{"formula": "DB_As + F (As back-bonded to 2 Ga and 1 In) near the Al2O3/In0.5Ga0.5As(110) interface", "case": "interface 2: lower (110) face of In0.5Ga0.5As abutting Al2O3, 1.0 Å into In0.5Ga0.5As", "xc": "HISS", "remark": "one site in one model; a metastable level in HSE06; a lower structure may be missing; the passivant also bonds to other atoms; the passivant doesn't stay bonded at the defect; the defect moves or rebonds away from this site; its depth differs with its charge; the same calculation in HSE06 missed its lab check", "thermodynamic charge transition level ε(0/-1) referenced to the In0.5Ga0.5As valence band maximum [eV]": 0.52}